According to DD-r2SCAN, F on O's site next to La on Zr's site in ZrSiO4 (I41/amd) (in its lowest form at each charge) (remark: the supercell may bias an open shell's anisotropy; not checked against measurements) has a ∂E^f/∂ε<sub>biax</sub>, (001) plane, tensile ε > 0, q = +1, E<sub>F</sub> = VBM of -284 meV/%, a rate of change of the formation energy with uniaxial-stress tensile strain along [100], q = +1, Fermi energy at the valence band edge, lowest value over orientations of -156 meV/% and a strain coefficient of the formation energy (tension positive) for uniaxial loading along [100] with free lateral relaxation, most positive over orientations, charge +1, Fermi level at E<sub>V</sub> of -115 meV/%.
At the DD-r2SCAN level, the Ti–H complex (Ti<sub>Hf</sub>–H<sub>i</sub>) in ferroelectric orthorhombic HfO<sub>2</sub> (in its lowest form at each charge) (remark: the supercell may bias an open shell's anisotropy; not checked against measurements) shows a rate of change of formation energy with (001) in-plane biaxial tensile strain at charge 0 of 27 meV/% and a slope of defect formation energy vs. axial tensile strain, uniaxial stress in the [100] direction, q = 0 of 8 meV/%.
At the DFT-r2SCAN level, the La–vacancy complex (LaCa–VF) in CaF<sub>2</sub> (No. 225) (in its lowest form at each charge) (remark: the supercell may bias an open shell's anisotropy; not checked against measurements) shows a ∂E^f/∂ε<sub>biax</sub>, (001) plane, tensile ε > 0, q = +1, E<sub>F</sub> = VBM of -84 meV/%, a rate of change of the formation energy with uniaxial-stress tensile strain along [110], q = +1, Fermi energy at the valence band edge, lowest value over orientations of -27 meV/% and a strain coefficient of the formation energy (tension positive) for uniaxial loading along [110] with free lateral relaxation, most positive over orientations, charge +1, Fermi level at E<sub>V</sub> of -17 meV/%.